Task: estimate the rVV10 result for HfAg$_{2}$Zn in Fm$\bar{3}$m, no. 225.
Answer: density of electronic states g(E) within roughly 0.2 eV on either side of the Fermi level 0.395 states/eV per atom, mean carrier speed at the Fermi energy 6.007 10⁵ m/s, isotropic shear modulus μ (Hill approximation) 20.13 GPa, Hill Young's modulus E$_{H}$ 56.96 GPa, elastic constant C$_{11}$ 115.4 GPa and elastic constant C$_{12}$ 109.7 GPa

Q: What does r2SCAN+D3(BJ) give for Ti$_{3}$S$_{3}$Se$_{2}$Te in R3, no. 146 (+3.6% uniaxial strain parallel to [0001])?
A: The density of electronic states g(E) within roughly 0.2 eV on either side of the Fermi level is 0.281 states/eV per atom, the strain energy is 2.865 meV/atom and the σ$_{uniaxial}$ (tensile > 0) is 1.077 GPa.